Relaxed structures from a DFT study of Te on Sb's site at the Sb core of the 90° Shockley partial in GaSb (F-43m)

They can include metastable forms and reference structures, such as a clean host or a free molecule. Learned potentials proposed many of the starting structures, and made any amorphous part.

The defect in the dipole's cell (Ga288Sb287Te, charge +1), relaxed in r2SCAN:
576
Lattice="21.2393 -21.3152 0.0118 23.7565 21.3152 -0.032 0 0 17.3492" pbc="T T T"
Sb 22.121 -18.208 0.012
Ga 24.597 -17.312 0.011
Sb 24.488 -14.656 0.008
Sb 16.977 -14.636 0.01
Ga 19.487 -13.749 0.013
Ga 26.955 -13.726 0.002
Sb 11.883 -11.095 0.021
Sb 19.446 -11.087 0.009
Sb 26.917 -11.083 0.001
Ga 21.955 -10.207 0.006
Sb 29.422 -7.575 0.004
Sb 21.984 -7.546 0.007
Ga 24.49 -6.656 0.005
Ga 31.908 -6.715 0.03
Ga 9.305 -6.621 0.017
Ga 16.985 -6.645 0
Sb 31.984 -4.064 0.03
Sb 9.214 -3.958 0.019
Sb 24.613 -3.995 -0.002
Ga 4.149 -3.104 0.017
Ga 19.655 -3.106 0.001
Ga 27.123 -3.094 -0.003
Sb 20.007 -0.459 0.002
Ga 1.23 0.449 0.035
Sb 22.849 3.107 -0.002
Sb 38.354 3.065 0.005
Sb 15.515 3.233 -0.001
Ga 25.371 4.015 -0.002
Ga 40.852 4.021 -0.011
Ga 17.992 4.054 0.001
Sb 33.098 6.604 0.022
Sb 18.065 6.687 0.005
Sb 25.497 6.67 -0.002
Ga 28.019 7.55 0.003
Ga 35.63 7.525 -0.006
Ga 20.548 7.565 -0.002
Sb 13.124 10.18 -0.017
Sb 20.574 10.211 0.003
Sb 28.062 10.212 -0.001
Ga 15.609 11.04 0.025
Ga 23.06 11.109 -0.007
Ga 30.58 11.098 0.012
Sb 23.024 13.764 -0.009
Sb 30.556 13.767 -0.004
Ga 18.058 14.573 -0.015
Ga 25.516 14.656 -0.012
Sb 25.409 17.313 -0.019
Ga 20.401 18.184 -0.019
Sb 3.772 -0.449 0.098
Ga 8.599 0.425 0.078
Ga 33.074 3.911 0.069
Sb 15.588 13.678 0.072
Ga 34.476 -3.249 0.198
Ga 14.947 0.673 0.341
Sb 34.989 -0.674 0.699
Ga 12.658 0.659 1.338
Sb 37.627 -0.652 1.921
Sb 13.23 -3.861 2.003
Sb 11.877 3.15 2.022
Sb 30.625 -11.106 2.146
Ga 13.176 -6.549 2.094
Ga 15.859 -3.045 2.143
Sb 31.104 -0.495 2.125
Ga 26.271 0.466 2.097
Ga 42.515 0.474 2.139
Ga 7.03 4.048 2.121
Ga 14.285 4.145 2.132
Ga 9.415 7.581 2.096
Sb 21.65 17.288 2.148
Ga 24.12 18.194 2.146
Sb 18.391 -18.191 2.178
Ga 20.882 -17.293 2.182
Sb 20.754 -14.642 2.177
Sb 28.188 -14.628 2.153
Ga 15.661 -13.793 2.18
Ga 23.247 -13.758 2.173
Sb 15.654 -11.105 2.171
Sb 23.201 -11.103 2.171
Ga 33.123 -10.295 2.16
Ga 10.625 -10.162 2.193
Ga 18.178 -10.207 2.18
Ga 25.689 -10.208 2.172
Sb 33.116 -7.668 2.171
Sb 25.712 -7.555 2.171
Sb 10.637 -7.465 2.18
Sb 18.213 -7.534 2.186
Ga 20.741 -6.657 2.178
Ga 28.202 -6.676 2.167
Sb 5.455 -3.97 2.195
Sb 20.868 -3.994 2.182
Sb 28.301 -4.019 2.164
Ga 38.008 -3.267 2.169
Ga 23.394 -3.091 2.166
Ga 30.789 -3.149 2.192
Ga 7.964 -3.024 2.231
Sb 16.411 -0.43 2.244
Sb 23.724 -0.442 2.15
Ga 18.901 0.448 2.202
Ga 5.083 0.454 2.25
Sb 4.595 3.097 2.169
Sb 19.145 3.103 2.173
Sb 26.632 3.109 2.152
Ga 36.94 3.864 2.167
Ga 21.639 4.003 2.17
Ga 29.202 3.97 2.161
Sb 29.295 6.643 2.161
Sb 36.887 6.572 2.156
Sb 21.76 6.658 2.167
Sb 14.35 6.756 2.168
Ga 31.84 7.506 2.205
Ga 16.844 7.558 2.174
Ga 24.257 7.564 2.167
Sb 16.854 10.191 2.189
Sb 24.303 10.222 2.166
Sb 31.87 10.201 2.178
Ga 19.329 11.087 2.171
Ga 26.808 11.116 2.165
Sb 19.291 13.733 2.17
Sb 26.787 13.778 2.161
Ga 21.765 14.636 2.16
Ga 29.296 14.681 2.167
Sb 23.775 20.852 2.158
Ga 35.589 -6.818 2.278
Sb 34.29 3.014 2.291
Sb 35.566 -4.187 2.38
Sb 7.674 -0.361 2.415
Ga 33.549 0.453 2.612
Sb 12.669 -0.382 3.87
Ga 12.08 -2.976 4.226
Sb 41.231 -0.463 4.244
Ga 29.867 0.454 4.243
Ga 38.661 0.458 4.202
Ga 10.672 4.1 4.221
Sb 10.655 6.73 4.25
Sb 22.129 -18.205 4.349
Sb 24.481 -14.659 4.343
Sb 16.973 -14.65 4.342
Ga 19.486 -13.761 4.343
Ga 26.959 -13.773 4.336
Sb 19.449 -11.1 4.342
Sb 26.905 -11.127 4.335
Ga 29.385 -10.26 4.319
Ga 14.397 -10.157 4.329
Ga 21.956 -10.217 4.34
Sb 21.988 -7.558 4.339
Sb 29.379 -7.626 4.33
Sb 14.413 -7.464 4.303
Ga 31.876 -6.852 4.334
Ga 24.488 -6.658 4.336
Sb 31.884 -4.235 4.328
Sb 24.608 -4.001 4.331
Ga 19.624 -3.084 4.348
Ga 27.108 -3.103 4.326
Sb 27.381 -0.45 4.303
Ga 1.249 0.458 4.328
Sb 15.433 3.1 4.277
Sb 22.865 3.107 4.333
Sb 38.323 3.099 4.32
Sb 8.205 3.223 4.323
Ga 17.918 3.984 4.334
Ga 25.389 4.009 4.324
Ga 40.848 4.007 4.307
Sb 18.033 6.638 4.341
Sb 25.513 6.672 4.327
Ga 20.52 7.533 4.334
Ga 35.632 7.511 4.335
Ga 13.125 7.595 4.335
Ga 28.037 7.561 4.326
Sb 13.118 10.218 4.341
Sb 20.558 10.185 4.334
Sb 28.088 10.234 4.327
Ga 23.044 11.093 4.334
Ga 30.612 11.144 4.337
Sb 23.01 13.749 4.33
Sb 30.622 13.832 4.328
Ga 18.055 14.596 4.348
Ga 25.501 14.641 4.326
Sb 25.383 17.296 4.318
Ga 20.412 18.201 4.314
Ga 24.605 -17.308 4.351
Sb 11.884 -11.105 4.354
Ga 16.96 -6.607 4.353
Ga 9.39 -6.5 4.358
Sb 39.219 -4.071 4.363
Sb 17.05 -3.935 4.363
Sb 9.414 -3.79 4.359
Ga 4.113 -3.119 4.351
Sb 3.756 -0.46 4.351
Sb 19.988 -0.438 4.422
Ga 15.152 0.428 4.391
Ga 22.535 0.457 4.359
Sb 30.434 3.067 4.356
Sb 33.093 6.597 4.406
Ga 15.618 11.028 4.366
Sb 15.605 13.656 4.407
Ga 34.291 -3.284 4.539
Ga 33.056 3.903 4.465
Ga 8.789 0.656 4.689
Sb 33.805 -0.692 5.063
Ga 11.071 0.646 5.693
Sb 31.154 -0.667 6.259
Sb 37.671 -0.5 6.433
Ga 42.495 0.457 6.42
Sb 11.818 3.136 6.37
Ga 9.427 7.566 6.438
Sb 18.363 -18.204 6.513
Ga 20.862 -17.308 6.516
Sb 20.741 -14.652 6.517
Sb 28.187 -14.618 6.52
Ga 23.238 -13.771 6.514
Ga 15.709 -13.74 6.51
Sb 15.677 -11.07 6.494
Sb 23.189 -11.114 6.512
Sb 30.63 -11.111 6.484
Ga 33.114 -10.259 6.52
Ga 10.625 -10.167 6.522
Ga 18.199 -10.196 6.508
Ga 25.678 -10.225 6.501
Sb 25.693 -7.574 6.505
Sb 33.111 -7.631 6.526
Sb 10.636 -7.472 6.523
Sb 18.232 -7.534 6.503
Ga 20.755 -6.657 6.506
Ga 28.183 -6.713 6.495
Ga 13.172 -6.553 6.493
Sb 28.251 -4.07 6.501
Sb 5.429 -4.005 6.509
Sb 20.882 -3.999 6.503
Sb 13.219 -3.862 6.481
Ga 30.734 -3.264 6.469
Ga 37.966 -3.164 6.51
Ga 7.924 -3.052 6.507
Ga 23.407 -3.097 6.503
Sb 23.75 -0.45 6.516
Ga 26.253 0.483 6.491
Sb 4.595 3.11 6.509
Sb 19.122 3.092 6.506
Sb 26.613 3.124 6.503
Ga 14.301 4.002 6.462
Ga 21.63 3.99 6.497
Ga 29.164 4.007 6.495
Ga 37.046 3.995 6.526
Ga 7.042 4.061 6.52
Sb 21.754 6.649 6.501
Sb 14.327 6.653 6.484
Sb 29.28 6.67 6.506
Sb 36.954 6.661 6.502
Ga 16.813 7.522 6.51
Ga 24.256 7.548 6.496
Ga 31.817 7.546 6.541
Sb 16.842 10.164 6.532
Sb 24.3 10.207 6.498
Sb 31.861 10.226 6.515
Ga 19.324 11.058 6.503
Ga 26.805 11.096 6.496
Sb 19.298 13.704 6.501
Sb 26.776 13.757 6.492
Ga 21.763 14.643 6.497
Ga 29.281 14.652 6.491
Sb 21.653 17.301 6.49
Ga 24.127 18.206 6.488
Sb 23.801 20.867 6.463
Ga 35.597 -6.805 6.579
Sb 35.572 -4.174 6.642
Ga 15.812 -3.005 6.554
Sb 7.335 -0.437 6.612
Ga 4.856 0.449 6.557
Ga 18.673 0.452 6.582
Sb 34.523 3.069 6.633
Sb 16.071 -0.346 6.738
Ga 35.246 0.501 6.932
Sb 11.071 -0.415 8.202
Ga 30.127 0.454 8.532
Sb 14.447 -7.515 8.639
Ga 11.713 -3.006 8.552
Sb 27.545 -0.451 8.595
Sb 41.388 -0.466 8.627
Ga 38.908 0.441 8.553
Sb 30.471 3.094 8.637
Ga 10.685 4.081 8.557
Sb 10.646 6.709 8.607
Ga 13.129 7.552 8.65
Sb 22.121 -18.208 8.687
Ga 24.597 -17.312 8.685
Sb 24.488 -14.656 8.682
Sb 16.977 -14.635 8.684
Ga 19.488 -13.749 8.687
Ga 26.955 -13.725 8.676
Sb 11.883 -11.095 8.695
Sb 19.446 -11.087 8.684
Sb 26.917 -11.083 8.673
Ga 14.408 -10.192 8.668
Ga 21.955 -10.206 8.68
Ga 29.409 -10.221 8.651
Sb 29.422 -7.574 8.662
Sb 21.984 -7.546 8.682
Ga 24.49 -6.656 8.675
Ga 31.908 -6.715 8.68
Ga 9.305 -6.621 8.692
Ga 16.985 -6.645 8.675
Sb 31.982 -4.063 8.672
Sb 39.202 -4.1 8.659
Sb 9.214 -3.958 8.693
Sb 17.106 -3.984 8.669
Sb 24.612 -3.994 8.679
Ga 4.149 -3.104 8.692
Ga 19.655 -3.106 8.674
Ga 27.12 -3.09 8.662
Sb 20.008 -0.459 8.676
Ga 1.23 0.449 8.709
Ga 22.518 0.461 8.657
Sb 8.268 3.104 8.658
Sb 22.849 3.107 8.671
Sb 38.354 3.067 8.679
Sb 15.515 3.233 8.673
Ga 33.073 3.915 8.74
Ga 25.371 4.015 8.669
Ga 40.853 4.021 8.664
Ga 17.992 4.054 8.675
Sb 33.098 6.607 8.698
Sb 18.065 6.686 8.679
Sb 25.497 6.67 8.672
Ga 28.019 7.55 8.676
Ga 35.63 7.526 8.668
Ga 20.548 7.565 8.671
Sb 13.123 10.183 8.658
Sb 20.574 10.211 8.676
Sb 28.063 10.212 8.673
Ga 15.609 11.041 8.7
Ga 23.06 11.109 8.667
Ga 30.58 11.098 8.687
Sb 15.587 13.679 8.738
Sb 23.024 13.764 8.664
Sb 30.556 13.767 8.67
Ga 18.057 14.575 8.661
Ga 25.516 14.656 8.662
Sb 25.409 17.313 8.656
Ga 20.401 18.184 8.661
Ga 34.473 -3.246 8.848
Sb 3.772 -0.449 8.773
Ga 8.599 0.425 8.752
Ga 14.947 0.673 9.015
Sb 34.993 -0.674 9.357
Ga 12.658 0.658 10.013
Sb 37.624 -0.648 10.595
Sb 13.229 -3.861 10.677
Sb 11.877 3.15 10.697
Sb 28.189 -14.626 10.827
Ga 23.248 -13.758 10.848
Sb 15.653 -11.105 10.846
Sb 23.202 -11.102 10.845
Sb 30.624 -11.105 10.817
Ga 33.122 -10.297 10.838
Ga 25.691 -10.209 10.845
Sb 33.123 -7.66 10.825
Sb 25.709 -7.555 10.844
Ga 28.203 -6.687 10.823
Ga 13.176 -6.549 10.769
Sb 28.283 -4.028 10.846
Ga 38.003 -3.261 10.85
Ga 23.388 -3.089 10.841
Ga 30.746 -3.11 10.772
Ga 15.858 -3.046 10.816
Sb 31.106 -0.47 10.801
Sb 23.722 -0.44 10.825
Ga 26.268 0.469 10.764
Ga 42.517 0.475 10.813
Sb 4.596 3.098 10.843
Sb 19.145 3.103 10.846
Sb 26.63 3.112 10.826
Ga 36.943 3.866 10.841
Ga 7.031 4.049 10.795
Ga 21.639 4.003 10.843
Ga 29.2 3.973 10.832
Ga 14.286 4.143 10.807
Sb 29.294 6.645 10.836
Sb 36.887 6.573 10.83
Sb 21.76 6.658 10.841
Sb 14.351 6.754 10.842
Ga 9.416 7.58 10.771
Ga 16.845 7.556 10.849
Ga 24.257 7.564 10.841
Sb 24.303 10.222 10.84
Ga 19.332 11.085 10.845
Ga 26.808 11.116 10.839
Sb 19.294 13.732 10.843
Sb 26.788 13.778 10.835
Ga 21.767 14.636 10.835
Ga 29.297 14.682 10.842
Sb 21.653 17.288 10.825
Ga 24.123 18.194 10.822
Sb 23.776 20.853 10.834
Sb 18.392 -18.19 10.853
Ga 20.883 -17.292 10.856
Sb 20.755 -14.641 10.851
Ga 15.662 -13.793 10.854
Ga 10.624 -10.162 10.868
Ga 18.178 -10.207 10.855
Sb 10.637 -7.465 10.855
Sb 18.213 -7.534 10.861
Ga 20.74 -6.657 10.852
Sb 5.456 -3.969 10.87
Sb 20.864 -3.994 10.858
Ga 7.965 -3.023 10.905
Sb 16.411 -0.431 10.918
Ga 18.901 0.448 10.876
Ga 5.084 0.454 10.924
Ga 31.84 7.507 10.879
Sb 16.857 10.189 10.862
Sb 31.869 10.201 10.853
Ga 35.602 -6.828 10.953
Sb 35.553 -4.195 11.033
Sb 34.291 3.02 10.965
Sb 7.675 -0.361 11.089
Ga 33.564 0.456 11.268
Sb 12.669 -0.382 12.545
Ga 12.08 -2.977 12.9
Sb 41.232 -0.463 12.918
Ga 29.853 0.464 12.915
Ga 38.662 0.459 12.876
Ga 10.672 4.099 12.895
Sb 10.655 6.729 12.924
Sb 22.131 -18.203 13.024
Ga 24.608 -17.305 13.025
Sb 24.484 -14.656 13.017
Sb 16.974 -14.649 13.017
Ga 19.486 -13.761 13.018
Ga 26.963 -13.77 13.011
Sb 11.884 -11.106 13.029
Sb 19.449 -11.1 13.016
Sb 26.908 -11.122 13.01
Ga 29.393 -10.263 12.994
Ga 14.396 -10.158 13.004
Ga 21.957 -10.217 13.014
Sb 21.988 -7.557 13.013
Sb 29.362 -7.62 13.005
Sb 14.412 -7.465 12.977
Ga 31.882 -6.945 13.016
Ga 24.488 -6.657 13.01
Ga 16.959 -6.607 13.028
Ga 9.39 -6.499 13.032
Te 31.874 -4.226 13.003
Sb 39.219 -4.073 13.037
Sb 24.602 -4 13.006
Sb 17.047 -3.935 13.037
Sb 9.414 -3.79 13.034
Ga 4.116 -3.118 13.026
Ga 19.619 -3.083 13.023
Ga 27.098 -3.092 13.004
Sb 3.757 -0.459 13.026
Sb 27.371 -0.443 12.978
Ga 1.251 0.46 13.002
Ga 22.533 0.459 13.033
Sb 15.434 3.098 12.951
Sb 22.863 3.108 13.008
Sb 30.431 3.073 13.031
Sb 38.324 3.1 12.994
Sb 8.205 3.223 12.998
Ga 17.919 3.982 13.009
Ga 25.387 4.011 12.998
Ga 40.85 4.008 12.982
Sb 18.034 6.636 13.015
Sb 25.512 6.674 13.002
Ga 20.522 7.531 13.008
Ga 35.631 7.51 13.01
Ga 13.126 7.592 13.01
Ga 28.036 7.564 13.001
Sb 13.121 10.217 13.015
Sb 20.56 10.183 13.008
Sb 28.088 10.236 13.002
Ga 15.623 11.021 13.041
Ga 23.046 11.093 13.009
Ga 30.612 11.145 13.012
Sb 23.012 13.748 13.005
Sb 30.622 13.833 13.003
Ga 18.063 14.595 13.022
Ga 25.503 14.641 13.001
Sb 25.386 17.296 12.993
Ga 20.413 18.202 12.988
Sb 19.986 -0.437 13.097
Ga 15.152 0.427 13.066
Ga 33.056 3.902 13.141
Sb 33.092 6.596 13.081
Sb 15.614 13.65 13.082
Ga 34.356 -3.247 13.214
Ga 8.789 0.656 13.364
Sb 33.798 -0.676 13.733
Ga 11.071 0.646 14.367
Sb 31.156 -0.643 14.929
Sb 11.818 3.135 15.044
Sb 37.673 -0.502 15.107
Ga 42.496 0.458 15.095
Ga 14.302 3.999 15.136
Ga 9.428 7.564 15.113
Sb 23.802 20.868 15.137
Sb 18.364 -18.203 15.187
Ga 20.863 -17.308 15.191
Sb 20.742 -14.652 15.191
Sb 28.188 -14.618 15.195
Ga 23.239 -13.77 15.189
Ga 15.708 -13.742 15.185
Sb 15.676 -11.072 15.169
Sb 23.19 -11.113 15.187
Sb 30.629 -11.111 15.162
Ga 33.115 -10.265 15.193
Ga 10.625 -10.167 15.198
Ga 18.198 -10.196 15.182
Ga 25.679 -10.226 15.178
Sb 25.691 -7.574 15.181
Sb 33.121 -7.629 15.226
Sb 10.636 -7.472 15.198
Sb 18.231 -7.534 15.177
Ga 20.754 -6.657 15.181
Ga 28.184 -6.725 15.189
Ga 13.171 -6.553 15.168
Sb 28.243 -4.079 15.167
Sb 5.43 -4.005 15.184
Sb 20.878 -3.999 15.176
Sb 13.218 -3.863 15.156
Ga 30.709 -3.223 15.229
Ga 37.963 -3.165 15.18
Ga 7.925 -3.052 15.182
Ga 23.401 -3.095 15.178
Ga 15.811 -3.006 15.23
Sb 23.745 -0.448 15.19
Ga 4.856 0.449 15.232
Ga 26.248 0.487 15.171
Sb 4.596 3.111 15.184
Sb 19.121 3.092 15.182
Sb 26.611 3.127 15.178
Ga 21.63 3.99 15.173
Ga 29.16 4.01 15.172
Ga 37.045 3.991 15.201
Ga 7.043 4.062 15.194
Sb 14.329 6.65 15.158
Sb 21.754 6.65 15.176
Sb 29.279 6.672 15.18
Sb 36.952 6.658 15.177
Ga 16.815 7.519 15.185
Ga 24.256 7.548 15.172
Ga 31.817 7.546 15.217
Sb 16.844 10.162 15.208
Sb 24.3 10.207 15.174
Sb 31.861 10.226 15.19
Ga 19.327 11.056 15.178
Ga 26.805 11.096 15.172
Sb 19.302 13.702 15.176
Sb 26.776 13.757 15.167
Ga 21.766 14.643 15.171
Ga 29.282 14.652 15.166
Sb 21.656 17.301 15.162
Ga 24.129 18.206 15.161
Ga 35.612 -6.815 15.254
Sb 35.565 -4.184 15.335
Sb 7.335 -0.437 15.287
Ga 18.672 0.452 15.257
Sb 34.521 3.061 15.308
Sb 16.07 -0.347 15.413
Ga 35.252 0.493 15.624
Sb 11.071 -0.414 16.877
Ga 11.713 -3.006 17.227
Ga 38.907 0.44 17.231
Ga 30.119 0.457 17.235
Ga 10.685 4.081 17.232
Ga 14.408 -10.193 17.342
Ga 29.409 -10.222 17.332
Sb 14.447 -7.516 17.314
Sb 39.203 -4.101 17.328
Sb 17.106 -3.984 17.344
Sb 27.541 -0.454 17.269
Sb 41.388 -0.466 17.3
Ga 22.517 0.461 17.334
Sb 8.268 3.103 17.333
Sb 30.47 3.095 17.309
Sb 10.647 6.708 17.282
Ga 13.13 7.55 17.321
